Ge2N3P (P21) by DFT-r2SCAN (remark: doubtful: the cell and its end members may not have kept one structure) -> mixing energy relative to GeN2 and GeP2 in the Pa-3 structure 164.6 meV per atom
Mn2Fe2Co (I4/mmm), V substituting for Mn, 1 in 10 by DFT-PBEsol (remark: doubtful) -> energy of substitution -0.52 eV
Ba2SnBi2 (Cmc21) by PET-MAD-S 1.6 (machine-learned potential) (remark: without LO-TO splitting) -> ω_max(Γ) 134 cm⁻¹
MgZn3O4 (I4/mmm), neutral Mg vacancy, 40-atom cell, from the pure elements by TM (remark: doubtful: it includes the strain energy of another functional's geometry) -> E_form 6.99 eV
Bi3O5 (P-1), Sn-on-Bi substitution (site 1 of 4), 1/12 substitution by DFT-PBEsol -> total spin magnetic moment of the cell 1 μB, largest local spin magnetic moment μ_spin 0.161 μB
AlCrMnTi (F-43m), (110) face, 8.4 Å slab by rMS-RPBEl (remark: doubtful) -> net spin moment 1.18 μ_B/atom
Au3GaSn (P21/m), (010) face, 6.3 Å slab by DFT-PBEsol -> specific surface energy 0.81 J m⁻²
ZrIn2Al (I4/mmm) by PET-OMat-S (machine-learned potential) -> cell volume per atom 21.0 Å³/atom
GaGePt (F-43m), (110) face, 4.2 Å slab by DFT-PBEsol -> calculated electronic band gap 0.00 eV
BaP2Pd2Sr (P-3m1), (11-20) face, 4.1 Å slab by DFT-r2SCAN -> density of states within about 0.2 eV of the Fermi energy 0.375 states/eV per atom
NbS10W4 (Cm), neutral vacant S site (site 3 of 10), periodic cell with 30 atoms by r2SCAN+D3(BJ) -> density of states within about 0.4 eV of the Fermi energy 0.248 states/eV per atom
AuCaP (P63/mmc), Sn-on-P substitution, 1/8 substitution by DFT-r2SCAN (remark: doubtful) -> total spin magnetic moment of the cell 0.458 μB, largest local spin magnetic moment μ_spin 0.052 μB
Al2CuPtTi2 (P-6m2), Mn-on-Ti substitution, 1/16 substitution by HSEsol (remark: doubtful: the cells may be in different spin or electronic states, so their differences needn't come from the stated change) -> density of states within about 0.4 eV of the Fermi energy 0.398 states/eV per atom, spin polarization near EF -7.48 %, total spin magnetic moment of the cell 2.886 μB
Mg2SeTe (R-3m), (11-20) face, 6.0 Å slab by DFT-PBEsol -> calculated electronic band gap 0.00 eV
MgY2 (P4/mmm) by DFT-PBEsol -> cell volume per atom 28.1 Å³/atom
ScCoIn5 (P4/mmm), neutral Sc-on-Co antisite, 28-atom cell by DFT (LDA) -> density of states within about 0.4 eV of the Fermi energy 0.547 states/eV per atom